DFT results

| formula | symmetry | functional | result |
|---|---|---|---|
| olivine-type LiScGeO$_4$ | - | r2SCAN meta-GGA | principal EFG component V$_{zz}$ at the Li site -0.145 ×10²¹ V/m²; quadrupole asymmetry parameter for lithium 1; absolute value of the nuclear quadrupole coupling constant of lithium 0.140 MHz; position of the highest-frequency peak in the lithium NQR spectrum 0.081 MHz; principal EFG component V$_{zz}$ at the Sc site 2.91 ×10²¹ V/m²; quadrupole asymmetry parameter for scandium 0.50 |
| Cl6 In3 Na1 Tl2 | C2/m | r²SCAN+rVV10 | principal EFG component V$_{zz}$ at the Na site 1.11 ×10²¹ V/m²; quadrupole asymmetry parameter for sodium 0.32; absolute value of the nuclear quadrupole coupling constant of sodium 2.78 MHz; position of the highest-frequency peak in the sodium NQR spectrum 1.41 MHz; principal EFG component V$_{zz}$ at the Tl site 6.43 ×10²¹ V/m²; quadrupole asymmetry parameter for thallium 0.16 |